Simulation summary

chromium silicon telluride, isolated sheet, +2% in-plane biaxial strain
functional: HSE06
largest spin moment on one atom: 3.477 μB

MnBiSbTe₄, isolated sheet
functional: LAK
largest spin moment on one atom: 4.292 μB